{"formula": "Cu3NbTe2Se2", "sg": "#35", "xc": "r2SCAN", "lattice thermal conductivity in its best direction at 300 K by the Boltzmann equation in r2SCAN [W/(m K)]": 4.98}